Calculated properties

| compound | symmetry | case | functional | remark | result |
|---|---|---|---|---|---|
| orthorhombic SnGe₄ | Imma | -1.2% biaxial strain parallel to (100) | vdW-DF-cx | - | electronic density of states near the Fermi level (within about 0.2 eV) 0.040 states/eV per atom |
| trigonal InGa₃AsSb₃ | P3m1 | in the unit cell of InGa₃PSb₃ | r2SCAN | - | lowest zone-center optical phonon frequency (negative if imaginary) 30.68 cm^-1 |
| monoclinic W₂TaMo₃ | P2/m | - | LDA | - | heat of formation -0.07 eV per atom |
| rhombohedral Bi₂SSe₂ | R-3m | - | r2SCAN+D3(BJ) | without LO-TO splitting | ω_max(Γ) 225 cm^-1 |